Computed values

LAK on r²SCAN geometries run on F-43m GaSb containing 5.5×10²⁰ cm⁻³ of Se_Sb defects (3.12% of Sb sites), ordered doping with neutral centers, lattice parameters constrained to undoped r2SCAN+rVV10 values, excluding spin-orbit coupling (remark: not checked against measurements) finished: undoped-host L-valley offset EL − Ec = 0.126 eV, doping-induced shift of the L valley relative to the conduction band edge = 0.067 eV, energy of the Δ valley (0.81 of the way from Γ to X) above the conduction band minimum in the undoped host = 0.455 eV, change with doping in the height above the conduction band edge of the valley lying 0.81 of the way from Γ to X = 0.119 eV
TASK on r²SCAN geometries run on GaSb (F-43m) with Be on 6.25% of the Ga sites (1.1×10²¹ cm⁻³), periodic array of neutral dopants, at the undoped r2SCAN+rVV10 lattice, no spin-orbit coupling (remark: not checked against measurements) finished: undoped-host L-valley offset EL − Ec = 0.225 eV, doping-induced shift of the L valley relative to the conduction band edge = -0.084 eV, energy of the Δ valley (0.81 of the way from Γ to X) above the conduction band minimum in the undoped host = 0.683 eV, change with doping in the height above the conduction band edge of the valley lying 0.81 of the way from Γ to X = -0.130 eV
r2SCAN meta-GGA run on AlSb (F-43m) with Cd on 1.56% of the Al sites (2.7×10²⁰ cm⁻³), periodic array of neutral dopants, at the undoped r2SCAN+rVV10 lattice, no spin-orbit coupling (remark: not checked against measurements) finished: undoped-host L-valley offset EL − Ec = 0.229 eV, doping-induced shift of the L valley relative to the conduction band edge = -0.004 eV, undoped-host Γ-valley offset EΓ − Ec = 0.626 eV, Γ-valley energy relative to the conduction band edge (doped minus undoped) = 0.002 eV
HSE06 on r²SCAN geometries run on F-43m GaP containing 7.7×10²⁰ cm⁻³ of In_Ga defects (3.12% of Ga sites), neutral dopants on a regular lattice, r2SCAN cell of the dopant-free crystal, SOC off (remark: not checked against measurements) finished: undoped-host L-valley offset EL − Ec = 0.240 eV, doping-induced shift of the L valley relative to the conduction band edge = 0.010 eV, undoped-host Γ-valley offset EΓ − Ec = 0.508 eV, Γ-valley energy relative to the conduction band edge (doped minus undoped) = 0.021 eV
TASK on r²SCAN geometries run on SiGe (F-43m) with O on 3.12% of the Si sites (7.3×10²⁰ cm⁻³), ordered alloy, periodic array of neutral dopants, at the undoped r2SCAN lattice, site symmetry 3m, no spin-orbit coupling (remark: not checked against measurements; another form is close in energy, and other methods may prefer it) finished: undoped-host L-valley offset EL − Ec = 0.541 eV, doping-induced shift of the L valley relative to the conduction band edge = -0.009 eV